GGA-PBEsol predicts that a neutral Pt-on-Si antisite in platinum gallium silicide PtGaSi in P4/nmm (24-atom cell) has a density of states within about 0.4 eV of the Fermi energy of 0.375 states/eV per atom.
GGA-PBEsol gives Ir-site Ru in Ti-Mn-Ir compound Ti4MnIr in P4/mmm (1 in 4) a density of states within about 0.4 eV of the Fermi energy of 1.224 states/eV per atom and a maximum atom-resolved spin moment of 0.000 Bohr magnetons.
r2SCAN meta-GGA gives the Ir-Ni-Rh-Al compound IrNiRhAl4 in Amm2 a density of states within about 0.4 eV of the Fermi energy of 0.370 states/eV per atom.
r2SCAN+SOC predicts that a neutral Y-on-Au antisite (site 2 of 3) in Y4Au3Zn in Pmm2 (32-atom cell) has a density of states within about 0.4 eV of the Fermi energy of 0.788 states/eV per atom.
GGA-PBEsol gives Al substituting for Mn in PbMn2O6 in P-31m (1 in 6) (remark: not the ground state) a density of states within about 0.4 eV of the Fermi energy of 0.300 states/eV per atom, a spin polarization near EF of 78.56 %, a M_tot per cell of 13.81 Bohr magnetons and a maximum atom-resolved spin moment of 2.304 Bohr magnetons.
HSE06 hybrid DFT predicts that Ga5As3Te3 in Pmm2 has a density of states within about 0.4 eV of the Fermi energy of 0.015 states/eV per atom.
GGA-PBEsol gives Ir-site Si in Nb-Ir compound Nb3Ir in Pm-3n (12.5% Si) a density of states within about 0.4 eV of the Fermi energy of 0.755 states/eV per atom.
GFN1-xTB (tight binding) gives a 2D slab of platinum niobium sulfide PtNb2S6 a density of states within about 0.4 eV of the Fermi energy of 0.354 states/eV per atom.
HSE06 hybrid DFT gives the rubidium sodium mercury fluoride Rb2NaHgF6 in Fm-3m (remark: doubtful: the cells may differ in a second way, such as a distortion that only some of them made, so their differences needn't come from the stated change) a density of states within about 0.4 eV of the Fermi energy of 0.491 states/eV per atom.
HSE06 hybrid DFT gives Si-site Ge (10-fold site) in yttrium silicide Y5Si3 in Fmmm (1 in 12) a density of states within about 0.4 eV of the Fermi energy of 0.783 states/eV per atom.
HSE12s predicts that Ti2GeN in P63/mmc has a density of states within about 0.4 eV of the Fermi energy of 0.439 states/eV per atom.
GAM predicts that the Zr-Ir-Co compound Zr2IrCo in R-3m has a density of states within about 0.4 eV of the Fermi energy of 0.663 states/eV per atom and a maximum atom-resolved spin moment of 1.510 Bohr magnetons.
optB88-vdW predicts that Rh-site Pt (4-fold site) in yttrium rhodium silicide YRh6Si4 in P-6m2 (1 in 18) has a density of states within about 0.4 eV of the Fermi energy of 0.370 states/eV per atom.
HISS gives Al-site Hg in iron aluminum germanide FeAlGe in P4/nmm (1 in 8) a density of states within about 0.4 eV of the Fermi energy of 0.203 states/eV per atom, a spin polarization near EF of 31.30 %, a M_tot per cell of 7.371 Bohr magnetons and a maximum atom-resolved spin moment of 2.106 Bohr magnetons.
r2SCAN meta-GGA gives Mg substituting for Bi in AuBiOS in Cmme (1 in 8) a density of states within about 0.4 eV of the Fermi energy of 0.123 states/eV per atom.
optB88-vdW gives the hafnium titanium niobium telluride HfTiNbTe6 in Cm a density of states within about 0.4 eV of the Fermi energy of 0.556 states/eV per atom and a mixing energy relative to Hf2NbTe6 and Ti2NbTe6 in the C2/m structure of 2.839 meV atom⁻¹.
mBEEF gives the cobalt silicide Co3Si in P63/mmc a density of states within about 0.4 eV of the Fermi energy of 0.872 states/eV per atom.
HSE06 hybrid DFT gives Pd5Te in C2/m (remark: doubtful: the average over energy may be far from the value at the Fermi level itself, and can even change the other way) a density of states within about 0.4 eV of the Fermi energy of 0.470 states/eV per atom.
GGA-PBEsol predicts that the lithium copper silver oxide Li3CuAgO4 in Cm has a density of states within about 0.4 eV of the Fermi energy of 0.344 states/eV per atom, a spin polarization near EF of 21.23 % and a maximum atom-resolved spin moment of 0.286 Bohr magnetons.
r2SCAN meta-GGA gives the Ni-Ga-Al compound NiGa2Al in P21/m a density of states within about 0.4 eV of the Fermi energy of 0.248 states/eV per atom.
r2SCAN meta-GGA predicts that a neutral Ca self-interstitial in calcium lanthanum selenide CaLa4Se5 in I4/m (30-atom cell) has a density of states within about 0.4 eV of the Fermi energy of 0.524 states/eV per atom.
MS-PBEl gives Sc-site In in scandium zirconium nitride Sc2Zr3N4 in P-3m1 (1 in 8) a density of states within about 0.4 eV of the Fermi energy of 0.347 states/eV per atom.
mBEEF gives B2 CoGa in Pm-3m a density of states within about 0.4 eV of the Fermi energy of 0.578 states/eV per atom.
r2SCAN meta-GGA gives the hafnium aluminum gallium sulfide Hf4AlGaS in P-1 a density of states within about 0.4 eV of the Fermi energy of 0.551 states/eV per atom and a mixing energy relative to Hf4Ga2S and Hf4Al2S in the C2/m structure of 5.577 meV atom⁻¹.
HSE06 hybrid DFT gives the La-Pt-Au-Pb compound La8Pt5AuPb2 in Fmm2 a density of states within about 0.4 eV of the Fermi energy of 0.586 states/eV per atom.
DFT-LDA predicts that a neutral missing Ge atom (site 1 of 7) in Sn2Ge7C3 in Cm (48-atom cell) has a density of states within about 0.4 eV of the Fermi energy of 0.167 states/eV per atom.
GGA-PBEsol predicts that a neutral missing N atom in antiperovskite Co3PdN (40-atom cell) has a density of states within about 0.4 eV of the Fermi energy of 1.095 states/eV per atom, a spin polarization near EF of -60.91 %, a M_tot per cell of 40.8 Bohr magnetons and a maximum atom-resolved spin moment of 1.807 Bohr magnetons.
HSEsol gives Sb substituting for As in In2PAs in P4/mmm (1 in 8) a density of states within about 0.4 eV of the Fermi energy of 0.440 states/eV per atom.
MS-PBEl gives Zn substituting for Ga in Y2GaSi2 in P4/mbm (1 in 6) a density of states within about 0.4 eV of the Fermi energy of 0.344 states/eV per atom.
r2SCAN meta-GGA gives Pb substituting for Pt (next to 2 Cu and 10 Pt) in Pt7Cu in Fm-3m (14.3% Pb) a density of states within about 0.4 eV of the Fermi energy of 0.681 states/eV per atom.
r2SCAN meta-GGA gives B-site Ge (site 2 of 2) in InB4Sb5 in Cm (1 in 12) a density of states within about 0.4 eV of the Fermi energy of 0.150 states/eV per atom.
GGA-PBEsol gives Mg5Rh6Bi in C2/m a density of states within about 0.4 eV of the Fermi energy of 0.388 states/eV per atom.